Fe5B2Si (I4/mcm) (at 9 GPa) was studied in r²SCAN, where its DOS near E_F (about ±0.4 eV) equals 0.578 states/eV per atom, its degree of spin polarisation around E_F equals -39.69 % and its largest local spin magnetic moment μ_spin equals 2.409 μ_B.
Zr2TiPd2Si3 (Cmc21) (on the lattice of Zr2TiCo2Si3) was studied in optPBE-vdW, where its DOS near E_F (about ±0.4 eV) equals 0.462 states/eV per atom.
Within r²SCAN+rVV10, RuIn₂ (P4/mmm) is found to have a DOS near E_F (about ±0.4 eV) of 0.455 states/eV per atom.
FeCoSi (Pnma) (at 5 GPa) was studied in r²SCAN, where its DOS near E_F (about ±0.4 eV) equals 0.640 states/eV per atom, its degree of spin polarisation around E_F equals -43.58 % and its largest local spin magnetic moment μ_spin equals 2.537 μ_B.